Computed values

Calculations on the reaction CH2OH* → HCHO* + H* on Mo(321) with rev-vdW-DF2 yield a d(O–H) at the transition state for the bond being cleaved of 1.34 Å, a magnitude of the imaginary frequency at the transition state in the rigid-slab approximation of 1369 cm-1, a net Bader charge of the adsorbate at the transition state of -0.76 e and a zero-point energy correction to the forward activation energy of -0.22 eV.
Calculations on Ta(NH2)(HI)I2* on the N-terminated ε-TaN(10-11) surface with rev-vdW-DF2 (remark: some starts fell apart, so it may be short-lived) yield a net adsorbate charge (Bader partitioning of the electron density) of -0.41 e, a change in work function due to adsorption of one adsorbate per 1.12 nm² of -0.30 eV and an ω_max of the adsorbate (harmonic) of 3405 cm-1.
Calculations on F⁻-induced Ge–Sn bond scission in the GeSn model cluster GeH3-SnH3 in water (3 further explicit waters, etchant at 1 mol/L, direct path with no adduct) with ωB97M-V/C-PCM//B3LYP-D4 (remark: this method missed its lab check) yield a free energy of the pre-reaction complex with respect to the isolated reactants at 25 °C of 44.8 kJ mol⁻¹, a Gibbs energy of the first transition state relative to the separated reactants (Ge-F forms, Ge-O forms and Ge-Sn breaks, 25 °C) of 105.3 kJ/mol, a free energy at 25 °C of the bond-cleaved intermediate with a new group on the centre, relative to the isolated reactants of 87.6 kJ mol⁻¹, a ΔG of TS2 vs. separated reactants (H transfer, 25 °C) of 131.4 kJ mol⁻¹ and a Gibbs free energy of the product complex relative to the separated reactants at 25 °C of 78.3 kJ mol⁻¹.
With scalar-relativistic CCSD(T), we obtain for an isolated system of one neutral manganese atom and one neutral selenium atom (lowest electronic state found, classical scattering by the repulsive part of the potential, by centre-of-mass energy) (remark: not checked against measurements; less sure, as one determinant describes the pair poorly) a momentum-transfer cross section at 100 eV of 3.79 Å², a momentum-transfer cross section at 300 eV of 2.35 Å² and a momentum-transfer cross section at 1000 eV of 1.22 Å².
With r2SCAN with semicore states, we obtain for an O atom (bonded to 2 In and 1 Zn at 1.94 to 2.20 Å) in a-InGaZnO (In:Ga:Zn = 5:1:6) (defect-free, quenched sample 1) (remark: such values missed their lab check; a learned potential made the glass; the sign means little, as η is near 1) an electric quadrupole coupling constant C_Q of the O-17 nucleus of 3.43 MHz.
With DD-r2SCAN, we obtain for Nb on Si's site in diamond cubic Si (Fd-3m) (net spin 1 μB at charge 0 and 2 μB at charge -1) a generalized coordinate change ΔQ, charge states 0/-1 of 0.62 amu^½ Å and a maximum atomic displacement between charge states 0 and -1 of 0.02 Å.
Calculations on the close-packed ledge of type B (triangular microfacet) on the (111) surface, N-terminated, of cubic TiN (titanium nitride) (Fm-3m, #225) (unreconstructed, one layer high, from the vicinal (553) surface with terraces 11.2 Å wide, lowest-energy edge termination in PBEsol at midway chemical potentials, whose least coordinated atom is N with 3 neighbours, with 0.67 fewer N atoms per period than the crystal and its terraces would have) with LDA on rescaled PBEsol geometries (remark: such dipoles came out smaller than the few measured ones) yield a step dipole moment per repeat unit (positive when it reduces the work function) of 1.518 D.
With CCSD(T)//ωB97X-D3(BJ), we obtain for BiO(g) + e⁻ → Bi(g) + O⁻(g) (remark: not checked against measurements) a minimum energy thermochemically required for the reaction at 0 K of 2.23 eV.
With HSE06-D3(BJ)//r2SCAN+rVV10, we obtain for the reaction [C4H10O3P]H* + Hf(NMe2)4 → [C4H10O3P]Hf(NMe2)3* + HNMe2 (Hf(NMe2)4 = tetrakis(dimethylamido)hafnium) at a full inhibitor layer of butylphosphonic acid (bound by BuPO3H2 + OH* → PC4H10O3* + H2O; 4.5 per nm²) on hydroxylated m-ZrO2(-111) with 4.5 bridging OH/nm² (1.33 nm² cell) (remark: not checked against measurements; an unconfirmed saddle; the reference layer relaxed to a lower form) an energy of the transition state with respect to the separated reactants of -0.29 eV and a surface reaction barrier starting from the adsorbed state of 0.45 eV.
Calculations on the gas-phase dissociative ionization e⁻ + Sb(NMe2)2 → Sb(NMe2)⁺ + NMe2 + 2 e⁻ with B2GP-PLYP-D3(BJ)//ωB97X-D3(BJ) (remark: not checked against measurements; spin-contaminated) yield a minimum energy thermochemically required for the reaction at 0 K of 8.94 eV.
With optB88-vdW//r2SCAN+rVV10, we obtain for the reaction C3H9OSi* + H* → C3H10OSi at a full inhibitor layer of hexamethyldisilazane (bound by SiMe3(NHSiMe3) + H* → SiC3H9* + SiC3H11N; 2.8 per nm²) on amorphous SiO2 with 4.1 OH per 100 Å² of surface (1.45 nm² cell) (remark: r2SCAN+rVV10 missed its lab check on layers' densities and losses; one patch of a glass that a learned potential made; the slab has a lower form) an energy change of reaction, with the products still adsorbed of 1.36 eV, a ΔE_rxn to the separated products of 2.21 eV and an energy of desorption of the volatile product of 0.84 eV.
Calculations on Si2* cracking to 2 atomic Si* on a CoAl(110) slab with an Al/Co mixed termination with harmonic transition-state theory on RPBE//rev-vdW-DF2 yield a log10 k_fwd (s⁻¹) at 200 °C of 7.7, a log10 k_fwd (s⁻¹) at 300 °C of 8.6, a log10 k_fwd (s⁻¹) at 400 °C of 9.2 and a 300 °C reverse rate constant per site at unit coverages, log10(k/s⁻¹) of 8.1.
With r2SCAN + dilute-defect thermodynamics, we obtain for antisite Ta on the Si sublattice (Ta_{Si}) in hexagonal TaSi2 (tantalum disilicide) (P6_222, #180) (remark: not checked against measurements) an effective E_f of the defect in stoichiometric material at low T of 3.32 eV.
With ωB97M-V//ωB97X-D3(BJ), we obtain for gaseous BH3(NMe3) (name: trihydrido(trimethylamine)boron) a H 1s character of the vertically ionized orbital of 54 %, a B 2p character of the vertically ionized orbital of 39 %, a fraction of the orbital vacated by vertical ionization not spanned by the occupied free-atom shells of 5 % and an rms radius of the orbital vacated by ionization without geometry relaxation of 1.5 Å.
With harmonic transition-state theory on r2SCAN+rVV10//rev-vdW-DF2, we obtain for *SiH(CH3)3 → *Si(CH3)3 + *H on Ru(0001) predosed with silicon to 11.8 atoms nm⁻² (1.02 nm² cell) (remark: the same calculation in rev-vdW-DF2 missed its lab check on clean surfaces' barriers; the surface itself rearranges; counts from the reactant's rearranged layer; may be too fast, as any rise to the separated fragments isn't counted) a log10 of the fraction of gas-phase collisions with the surface that lead to reaction at 300 °C of -1.3.
Calculations on an isolated system of one neutral krypton atom and one neutral lutetium atom (lowest electronic state found, relative to the separate atoms) with scalar-relativistic r2SCAN (remark: not checked against measurements) yield a V(r = 1.4 Å) of 43.87 eV, a V(r = 1.5 Å) of 30.39 eV, a V(r = 1.6 Å) of 21.18 eV, a V(r = 1.8 Å) of 10.38 eV, a V(r = 2 Å) of 5.139 eV and a V(r = 2.2 Å) of 2.603 eV.